Computed values

BN (F-43m), Mg on B's site next to interstitial H, charge -2, Cs symmetry, atom: the defect's H, with 1 B and 1 Mg as neighbours
functional: r2SCAN
on-site force constant (stiffest axis, with all other atoms held): 28.6 eV/Å²
on-site force constant (middle axis, with all other atoms held): 16.5 eV/Å²
on-site force constant (softest axis, with all other atoms held): 10.9 eV/Å²
harmonic zero-point energy with H less that with D: 118 meV

Al₂Cu (I4/mcm), free-standing 3.11 nm thick (110) film, 29 atomic planes, both surfaces truncated at the Al plane 1.35 Å above the next Al plane, ordered array of 4.9 F adatoms per nm² on the upper surface
functional: PBEsol on rescaled r2SCAN geometries
remark: not checked against measurements
adsorption energy per F atom (against ½ F2, negative if bound, without zero-point energy): -4.58 eV

ordered Hf₀.₅Zr₀.₅O₂ (Pc), H-W pair (Hᵢ–W_Hf), polar orthorhombic phase, Hf and Zr in alternate (001) planes, charge -2, spin 1/2, about C1 symmetry, nucleus: Zr with 7 O at 2.03 to 2.35 Å, 3.76 Å from the atom with the most spin
functional: DD-PBE0 on HSE06 geometries
remark: hardly checked against measurements for such a metal; the isotropic part lacks core polarization
axial ⁹¹Zr hyperfine coupling b (A∥ = a + 2b): -0.70 MHz

amorphous phase of In-Ga-Zn-O with 2:3:1 cation stoichiometry, O atom (neighbours Ga at 1.89 Å (which has 5 O), Zn at 1.99 Å (5 O), In at 2.07 Å (3 O); 2.92 Å from the defect) at an O vacancy holding one H (charge 0; as H on metal; the missing O was bonded to 1 In and 2 Ga; nearest metals Ga at 1.8 Å, Ga at 2.0 Å, In at 2.5 Å, In at 2.6 Å and Ga at 3.5 Å)
functional: HSE06 on r2SCAN geometries
remark: a learned potential made the glass; it may ionize in a larger cell; this form is never the stable one in HSE06
net s spin on the atom (in its PAW sphere): 0.008 electrons
net p spin on the atom (in its PAW sphere): 0.035 electrons

F-covered Ge(110) with one adatom bound to each topmost Ge, etch step (*Ge)(*GeF)2GeF + H2O(g) → (*Ge)(*GeF)GeF(OH) + *GeHF (H2O breaking the Ge-Ge chain bond), lateral cell size: 1.36 nm²
functional: r2SCAN+rVV10
length of the new Ge-O bond in the product: 1.77 Å
length of the new Ge-H bond in the product: 1.52 Å

ordered In₀.₅Ga₀.₅As, recoiling As atom, zinc blende with CuAu ordering, recoil atom bonded to 2 Ga and 2 In, 144-atom cell, T = 0 K, recoil along [1 -0.03 0.14], 47° away from the closest nearest-neighbour bond direction, passing 1.8 Å from the Ga atom 4.5 Å ahead, one MD trajectory, recoil energy 11.9 eV
functional: r2SCAN molecular dynamics
kinetic energy of the struck atom (at 678.45 fs): 0.07 eV

Rh(100) with adsorbed CH₃C(O)₂CHC(O)O
functional: optB88-vdW//rev-vdW-DF2
remark: the same calculation in rev-vdW-DF2 missed its lab check
formation energy (against CH4(g), H2O(g) and H2(g)): 4.27 eV

zircon-type HfSiO₄, La-B pair (LaHf–BSi), energetically preferred configuration in each charge state
functional: DD-r2SCAN
remark: the pair may not be bound; not checked against measurements
relaxation volume (charge -2, Fermi level at the valence band top): 11.9 Å³
relaxation volume (charge -2, Fermi level at the conduction band bottom): 4.1 Å³
slope of the formation energy with tensile biaxial strain in the (001) plane (charge -2, Fermi level at the valence band top): -286 meV/%
slope of the formation energy with tensile strain under uniaxial stress along [100] (charge -2, Fermi level at the valence band top, minimum over orientations): -138 meV/%
slope of the formation energy with tensile strain under uniaxial stress along [100] (charge -2, Fermi level at the valence band top, maximum over orientations): -133 meV/%

gaseous OCH3, name: methoxy radical
functional: binary-encounter-Bethe (BEB) theory on G0W0 levels//ωB97X-D3(BJ)
remark: this method missed its lab check
peak total electron-impact ionization cross section: 4.60 Å²

VN (P6̄m2), vacancy-assisted Zr migration, on the V sublattice, in a pair with one V vacancy
functional: optB86b-vdW on r2SCAN geometries
remark: the same calculation in r2SCAN missed its lab check; a structure wasn't relaxed in its final electronic state
activation energy of diffusion at a fixed vacancy concentration: 1.92 eV

monoclinic HfO₂ (P2₁/c), Rh interstitial defect (Rhᵢ), energetically preferred configuration in each charge state
functional: r2SCAN
remark: not checked against measurements
relaxation volume (charge -1, Fermi level at the valence band top): 10.2 Å³
relaxation volume (charge -1, Fermi level at the conduction band bottom): 9.3 Å³
slope of the formation energy with tensile biaxial strain in the (001) plane (charge -1, Fermi level at the valence band top): -220 meV/%
slope of the formation energy with tensile strain under uniaxial stress along [100] (charge -1, Fermi level at the valence band top): -84 meV/%

W₂N (I4₁/amd), diffusion of interstitial Ir
functional: r2SCAN
Bader charge of Ir (in the lowest state): -1.27 e
magnetic moment of Ir (in the lowest state): 0 μB
relaxation volume (in the lowest state): 26.8 Å³
shortest Ir-W distance (in the lowest state): 2.29 Å
shortest Ir-N distance (in the lowest state): 2.91 Å

solute Zr at the Mo(110)/bcc-Ta(110) CSL heterointerface, area per solute 0.63 nm², surface cell ratio 9:8, relative rotation 19.5°, residual Ta strain 1.1% / 1.1%
functional: PBEsol
remark: the same calculation in r2SCAN missed its lab check; an idealized interface, with no sites tried inside the Ta; an atom of the conductor has entered the other material
Rice-Wang change in the work of separation per solute atom (negative if embrittling) (solute on the Mo fracture surface): -1.08 eV

clean Si(001)-(2×1) surface, band of the wag of GeH2 bonded to Ge (mixed with the rock of GeH2 bonded to Ge; the lower in wavenumber of 2 such; one mode per cell) at the reacting site after the step Ge2H6(g) → Ge2H5* + H* (at the two atoms of one dimer (bare Si and bare Ge)), slab model with a cell area of 2.4 nm²
functional: r2SCAN+rVV10
remark: the product may have lower forms
share of the named motion in the band: 45 %

wurtzite AlN, substitutional C impurity at the N site (CN), charge state +5, off-site C (interstitial–vacancy-like), free-carrier scattering neglected, directionally averaged
functional: HSE06 (partly with r2SCAN force constants) + T-matrix and Boltzmann transport
remark: the same calculation in r2SCAN missed its lab check on dopants that give free carriers; the defect's scattering is probably a little low; the force constants are rough
threshold defect concentration (lowering the lattice thermal conductivity at 300 K by 10%): 2e+18 cm⁻³
threshold defect concentration (lowering the lattice thermal conductivity at 300 K by 50%): 2.7e+19 cm⁻³

reaction Ir(cod)(Cp)* → Ir(cod)* + (Cp)* on Ir(111) precovered with 7.4 O per nm², 1.61 nm² cell, cod: 1,5-cyclooctadiene
functional: RPBE//rev-vdW-DF2
remark: DFT didn't follow the whole path; the clean surface's value is doubtful; it binds differently on the clean surface
energy of the transition state less that on the clean surface, both relative to the gas: 0.79 eV

MgO (Fm3̄m), vacancy-S pair (VO–SO), ground-state configuration along the migration path
functional: HSE06
remark: a rival form or path lies close; not checked against measurements
relaxation volume (charge 0): 18.9 Å³

Nb₄N₃ (I4/mmm), diffusion of interstitial B, kick-out of N by B, fastest direction, within the (001) plane
functional: r2SCAN + harmonic transition-state theory
remark: not checked against measurements; a lower path may have been missed
log10 of the diffusivity in m²/s (100 °C): -64.8
log10 of the diffusivity in m²/s (400 °C): -38.2
log10 of the diffusivity in m²/s (800 °C): -25.9
activation energy of diffusion (Arrhenius slope at 400 °C): 4.42 eV
log10 of the diffusion prefactor D0 in m²/s (400 °C): -5.1

SnS₂ (P3̄m1), 1T, shear along [1̄100] on (0001), with the other stress components fully relaxed
functional: r2SCAN+rVV10
remark: the indices depend on the axes' setting, which may be turned 180° about c from the usual one
strain energy (at 14% shear strain): 12.5 meV/atom
strain energy (at 17.5% shear strain): 16.8 meV/atom

P_Si substitutional defect at the coincidence interface formed by the Si-terminated (111) surfaces of CoSi₂ and zinc-blende SiC, interfacial solute density of one atom per 1.10 nm², 9:13 surface cells in coincidence at 13.9°, SiC side strained by 1.5% and 1.5%
functional: r2SCAN
remark: not checked against measurements; an idealized interface, with no sites tried inside the SiC; includes a transfer of charge that parted faces wouldn't have
free-surface segregation energy from a substitutional site in bulk CoSi2 (negative if bound) (solute on the SiC fracture surface): -0.45 eV

one Au adatom on the Al(111) surface biaxially compressed by 1.5%
functional: transition-state theory on r2SCAN+rVV10
remark: not checked against measurements
rate per path of hopping in the easiest direction (25 °C): 9.4e+09 s⁻¹
rate per path of hopping in the easiest direction (100 °C): 2.6e+10 s⁻¹

inward diffusion of H at the Ru(10-10) surface, the most weakly bound atom of an adsorbed layer of 10.1 H atoms/nm² (7 per cell), with the others left on the surface, from its most stable site on the surface to that up to 2.15 Å deep
functional: BEEF-vdW on rescaled rev-vdW-DF2 geometries
remark: not checked against measurements
overall barrier (without zero-point energy): 0.96 eV

amorphous indium-zinc oxide (1:5 In:Zn), Zn atom (bonded to 4 O; 3.38 Å from the defect) at interstitial H (charge +1; as a hydroxyl; nearest metals Zn at 2.3 Å, Zn at 2.4 Å, Zn at 2.5 Å, Zn at 2.5 Å and Zn at 2.8 Å)
functional: LAK on r2SCAN geometries
remark: such values missed their lab check; a learned potential made the glass
quadrupole coupling C_Q of ⁶⁷Zn: 14.3 MHz

CdF₂ (111), ligand transfer F* + TiCl4 → Cl* + TiFCl3, which hands Cl to a top Cd atom (originally bonded to 7 F), in-plane supercell area: 1.50 nm2
functional: r2SCAN+rVV10
remark: this method missed its lab check on barriers; a higher saddle may lie on the way; a more strongly bound state lies off this path
overall barrier (largest rise from any state to a later one, desorption included): 1.22 eV